PBE0-D3(BJ) run on gaseous AuMe3(C2H4) finished: shortest Au-C distance (centre to ligand) = 2.049 Å, longest Au-C distance (centre to ligand) = 2.294 Å, intrinsic atomic orbital charge on the central Au = 1.01 e, Bader charge on the central Au = 0.41 e